Calculated properties

Crystal & Space group & Case & Functional & Remark & Result \\
\hline
zb-ZnS:Ca with Ca on 25% of cation sites & - & 0 GPa, Zn$_{36}$Ca$_{12}$S$_{48}$ quasirandom supercell, single configuration & HSE06 on r2SCAN+rVV10 geometries & not checked against measurements & valence band top measured from that of the wurtzite phase, using anion alignment 0.00 eV; conduction-band offset relative to the wurtzite phase, aligned at the anions -0.08 eV \\
gaseous CrO2(OH)(OiPr) & - & name: hydroxo(isopropoxo)dioxochromium & binary-encounter-Bethe (BEB) theory on Hartree-Fock orbitals with an ωB97M-V threshold & not checked against measurements; its ionization threshold is unsure & peak electron-impact TICS 15.4 Å²; E(σ$_{max}$) for electron-impact ionization 94 eV \\
8-formula-unit perovskite BaZrO$_{3}$ cell containing 1 Zn and 2 Nb in place of Zr atoms & - & most stable configuration found, fully relaxed, P4/m symmetry, pseudocubic a ≤ b ≤ c & PBEsol on r2SCAN+rVV10 geometries & not checked against measurements; its symmetry isn't settled & average barium Born charge along a 2.75 e; average Ba Born charge Z* parallel to b 2.78 e; Born effective charge along c averaged over all Ba ions 2.78 e; average zinc Born charge along a 2.79 e; average Zn Born charge Z* parallel to b 2.99 e; Born effective charge along c averaged over all Zn ions 2.99 e \\
amorphous GaZnO_x (Ga/Zn = 1/2) & - & O atom (bonded to 1 Ga and 2 Zn at 1.80 to 1.97 Å), defect-free, melt-quenched sample 6 & r2SCAN & such values missed their lab check; a learned potential made the glass & ¹⁷O quadrupolar coupling constant C_Q 4.84 MHz; electric field gradient asymmetry parameter 0.51 \\
reaction Rh(C2H4)2(acac)* → Rh(C2H4)2* + acac* on Rh(111) precovered with 1.3 acac per nm² & - & 1.57 nm² cell, acac: acetylacetonate & harmonic transition-state theory on optB88-vdW//rev-vdW-DF2 & the same calculation in rev-vdW-DF2 missed its lab check on clean surfaces' barriers; any barrier to entering the layer is left out; may be too fast, as any rise to the separated fragments isn't counted & log₁₀ of the reaction probability per gas-surface collision at 300 °C, without blocking by the layer 0.0 \\
α-cristobalite SiO$_{2}$(101) with a surface F concentration of 4.9 × 10¹⁴ atoms/cm² & - & etch step (*O)3SiF + ClF3(g) → (*O)2SiF2 + *OClF2 (ClF3 breaking the Si-O back bond), computational cell spanning 1.63 nm² in the surface plane & HSE06-D3(BJ)//r2SCAN+rVV10 & not checked against measurements & ΔE$_{rxn}$ (separated reactants → product, best site found) -0.05 eV \\
AuAl2 & Fm-3m & P trapped at a vacancy of Al, P next to 4 Au and 6 Al & r2SCAN+rVV10 on rescaled r2SCAN geometries & not checked against measurements; the lowest interstitial has a host atom off its site, which may take a high barrier to reach; in the undisturbed crystal it would dissolve less, bind to vacancies more strongly and perhaps move faster & interstitial P–vacancy binding energy without zero-point correction (positive = attractive) 2.37 eV; zero-point-corrected vacancy binding energy E$_{bind}$ of interstitial P (ZPE from r2SCAN, positive when binding is favorable) 2.37 eV \\
transition state of the gas-phase ligand exchange Al(CH3CH(CH3)O)(CH3)2 + GeH4 → AlH(CH3CH(CH3)O)(CH3) + GeH3CH3 & - & along the singlet reaction coordinate & ωB97X-D3(BJ) & - & absolute value of the imaginary frequency 384 cm^-1; additional inter-reactant Al–Ge bond distance 2.70 angstrom; Al–Ge Mayer BO (additional inter-reactant bond) 0.31; total Hirshfeld charge of the reactant 1 fragment -0.04 e \\
reaction AlCpCl* → AlCl* + (Cp)* on Al/Cu-terminated θ-CuAl2(101) & - & - & r2SCAN+rVV10//rev-vdW-DF2 & this method puts whole depositions too far uphill & surface reaction energy ΔE, each adsorbate in its own cell -0.04 eV \\
hydroxylated α-Al$_{2}$O$_{3}$(0001) surface with 15.3 bridging OH groups per nm² & - & band of the O-H stretch of hydrogen-bonded OH bonded to two Al and Ru (the higher in wavenumber of 2 such; one mode per cell) at the reacting site after the step O-H* + Ru(EtCp)2 → O-Ru(EtCp)* + EtCpH, cell covering 1.4 square nanometres & PBEsol & the product may have lower forms & ⟨d⟩ of the stretching bonds 0.984 angstrom \\
diamond (carbon) & - & As-H pair (As$_\text{C}$–H$_\text{i}$), spin-polarized, total moment 1 μB at charge state +1 and 0 μB at charge state 0, not the lowest-energy structure but a metastable one at charge state +1 & HISS & the pair isn't bound at some charges; such values missed their lab check & lattice relaxation energy in charge state +1, starting from the relaxed structure of charge state 0 0.48 eV; Huang-Rhys parameter for charge state +1, from the relaxed geometry of charge state 0 8.3; effective vibrational quantum ħΩ at charge +1 along the generalized coordinate Q between charge states +1 and 0 58 meV; lattice relaxation energy in charge state 0, starting from the relaxed structure of charge state +1 0.58 eV; Huang-Rhys parameter for charge state 0, from the relaxed geometry of charge state +1 7.6; effective vibrational quantum ħΩ at charge 0 along the generalized coordinate Q between charge states +1 and 0 77 meV \\
amorphous Pd$_{80}$Si$_{20}$ with one Pd atom replaced by Au & - & sample mean, one value per site & PBEsol on r2SCAN geometries & not checked against measurements; a learned potential made the glass & substitution energy relative to bulk Au and bulk Pd 0.39 eV \\
reaction Hf(CH3O)(MeCp)2(CH3)(NH3)* → Hf(CH3O)(MeCp)2(CH3)* + NH3* on Hf/N-terminated HfN(100) & - & - & RPBE//rev-vdW-DF2 & this method puts whole depositions too far uphill & surface reaction energy ΔE, each adsorbate in its own cell -0.89 eV \\
atomic Al on a single ZrS$_{2}$ sheet (1T polytype, isolated adatom) & - & - & transition-state theory on PBEsol with r2SCAN+rVV10's prefactor & the same calculation in r2SCAN+rVV10 missed its lab check on barriers & hopping rate per path in the easiest direction at 25 °C 3.4e+07 s⁻¹; hopping rate per path in the easiest direction at 100 °C 3.5e+08 s⁻¹; hopping rate per path in the easiest direction at 250 °C 5.1e+09 s⁻¹; hopping rate per path in the easiest direction at 400 °C 2.2e+10 s⁻¹ \\
SnF4(001) & - & reaction Sn* + 4 F* + THF(g) → Sn vacancy + SnF4(THF)(g) at a top Sn atom (originally bonded to 6 F), 1.65 nm² cell & HSE06-D3(BJ)//r2SCAN+rVV10 & not checked against measurements & overall reaction energy, normalised to the number of atoms removed 3.04 eV \\
CH$_{2}$NH$_{2}$* → CH$_{2}$* + NH$_{2}$* on the Sc/Si-terminated ScSi(010) surface (lattice parameters c < a < b) & - & - & rev-vdW-DF2 & - & stretched C-N bond length in the TS geometry (bond breaking) 2.37 angstrom; TS imaginary mode frequency with a frozen slab (absolute value) 279 cm^-1; Q$_{ads}$^TS (Bader, net) -1.07 e; ZPE correction to E$_{a}$,fwd -0.16 eV \\